Hf<sub>2</sub>ZnCaN<sub>4</sub> (P-3m1) by r2SCAN => volume 13 Å³/atom
NdCaLiF<sub>6</sub> (P3) by r2SCAN0 => volume 12 Å³/atom
SnAlInO<sub>5</sub> (P2<sub>1</sub>/c) by r2SCAN+rVV10 => volume 12 Å³/atom
Nd2NI3 (P-1) by vdW-DF-cx => volume 33 Å³/atom
ScYF<sub>6</sub> (Pmn2<sub>1</sub>) by r2SCAN+rVV10 => volume 11 Å³/atom
FeAl3N4 (P3m1) by r2SCAN => volume 11 Å³/atom
Bi<sub>2</sub>IrO<sub>7</sub> (P1) by r2SCAN+rVV10 => volume 13 Å³/atom
GaThSi (I4<sub>1</sub>md) by r2SCAN => volume 21 Å³/atom
YInTiO5 (Pbam) by r2SCAN => volume 12 Å³/atom
SrNb2CS2 (P4/mmm), no spin by r2SCAN => volume 19 Å³/atom
BiCa<sub>2</sub>LiO (P4/mmm) by r2SCAN+rVV10 => volume 20 Å³/atom
GaMn<sub>2</sub>Ge (I4mm) by r2SCAN => volume 16 Å³/atom